| compound | functional | depth of the first electron [eV] | relaxation energy of the first electron [eV] |
|---|---|---|---|
| HfO2 with a four-coordinated vacancy next to yttrium under Δμ(O) = −4.15 eV conditions | VASP (PBEsol, Makov-Payne) | 1.66 | 1.04 |